2H-silicon carbide | GGA-PBEsol | K_0 224 GPa; vs experimental value: SiC (β, F-43m): bulk modulus 220 GPa
Ba4PI5 [P-1], Se substituting for I (site 3 of 3), 1 in 15 | r²SCAN+D3(BJ) | total spin magnetic moment of the cell 1 μB | largest single-site spin moment (m_max) 0.705 μB
MgCd5S2Se4 [R3, rhombohedral], Zn dopant on a Cd site (next to 1 S and 3 Se), 1 in 10 | AM05+U | calculated largest eigenvalue gap in the neighborhood of the Fermi level 1.132 eV | calculated highest occupied to lowest unoccupied eigenvalue gap 1.132 eV
Ca4AuSnN2 [Amm2, orthorhombic], (010) surface, 5.2 Å film | GGA-PBEsol | density of states N(E) averaged over approximately E_F ± 0.2 eV 0.395 states/eV per atom